DFT results

[PBE+D3(BJ)] epsilon-InSe [P6̄m2, no. 187]: formation energy = -0.48 eV per atom; vs lab value: InSe (phase not stated): formation enthalpy = -118 kJ/mol (298.15 K)
[PBE] orthorhombic CO₃Sr [Pnma, no. 62]: formation energy = -2.29 eV per atom; vs lab value: formation enthalpy = -2.5255 eV/atom (298 K)
[PBE+U] rhombohedral Au₅CoGd₃ [R3̄, no. 148]: formation energy = -0.60 eV per atom
[PET-OMat-S (machine-learned potential)] cubic AgCl₆InKRb [F4̄3m, no. 216]: formation energy = -1.51 eV per atom
[PBEsol] monoclinic Cd₂Cu₂S₃Se [Cm, no. 8]: formation energy = -0.32 eV per atom
[MS2] monoclinic Hf₂O₈SiTi [Pm, no. 6] (remark: doubtful: it includes the strain energy of another functional's geometry): formation energy = -3.07 eV per atom
[SCAN] trigonal AsGa₃Sb₂ [P3m1, no. 156] (remark: doubtful: it includes the strain energy of another functional's geometry): formation energy = -0.19 eV per atom
[optB88-vdW] trigonal SeTeV [P3̄m1, no. 164] (remark: doubtful: it includes the strain energy of another functional's geometry): formation energy = -0.49 eV per atom
[revTPSS] monoclinic Al₂As₅Ga₂In [Cm, no. 8]: formation energy = -0.33 eV per atom
[PBE] LiIn [Fd-3m]: formation energy = -0.27 eV per atom
[PBE] trigonal SSe₇Ta₂W₂ [P3m1, no. 156] (remark: doubtful: it includes the strain energy of another functional's geometry): formation energy = -0.69 eV per atom
[PBEsol] SnSi2Ge3 [Imm2]: formation energy = 0.05 eV per atom
[PBEsol] Li2MnF6 [P-421m]: formation energy = -2.43 eV per atom
[PBE] monoclinic IrNiPd₂Si₄ [Pm, no. 6]: formation energy = -0.54 eV per atom
[r²SCAN] trigonal Mo₂SeTe₇W₂ [P3m1, no. 156] (remark: doubtful: it includes the strain energy of another functional's geometry): formation energy = -0.23 eV per atom
[PBE] Ir4Ni4Ge3Si5 [Pm] (remark: doubtful: it includes the strain energy of another functional's geometry): formation energy = -0.44 eV per atom
[PBE+D3] orthorhombic Al₂AsGa₂Sb₃ [Amm2, no. 38] (remark: doubtful: it includes the strain energy of another functional's geometry): formation energy = -0.20 eV per atom
[PBEsol] Cs2YAsSe [P-6m2]: formation energy = -0.66 eV per atom
[PBE] monoclinic Co₄CuRu [C2/m, no. 12]: formation energy = 0.15 eV per atom
[PBE] orthorhombic CCr₄N₃ [Cmmm, no. 65] (remark: doubtful: it includes the strain energy of another functional's geometry): formation energy = -0.20 eV per atom
[MACE-MPA-0 (machine-learned potential)] trigonal C₂HfSi [P3m1, no. 156], P3m1 order with 12% unlike pairs: formation energy = -0.15 eV per atom
[r²SCAN] B20 MnSi [P213] (remark: doubtful: it includes the strain energy of another functional's geometry): formation energy = -0.32 eV per atom; vs lab value: formation enthalpy = -60 kJ/mol
[PBEsol] tetragonal PbSSeZn [P4/mmm, no. 123]: formation energy = -0.35 eV per atom
[PBE] Sr3HfZr2O9 [P4/mmm]: formation energy = -3.31 eV per atom